PBEsol run on α-cristobalite SiO2(101) surface with 4.9 single silanol groups per nm², band of the antisymmetric C-H stretch of CH3 bonded to N (the lower in wavenumber of 2 such; 3 modes per cell) at the reacting site after the step O-Hf(C5H5)(NMe2)2* → O-HfH(C5H5)(NMe2)* + MeN=CH2 (earlier: HfCp(NMe2)3 binds at O-H and loses NMe2 as HNMe2), 1.6 nm² surface cell (remark: the product may have lower forms) finished: average length of the stretching bonds = 1.110 Å
PBEsol run on otherwise H-terminated Si(110), band of the symmetric N-H stretch of NH2 bonded to Si (one mode per cell) at the reacting site after the step NH3(g) → NH2* + H* (at two bonded surface atoms (bare Si and bare Si)), 1.3 nm² surface cell (remark: the product may have lower forms) finished: average length of the stretching bonds = 1.023 Å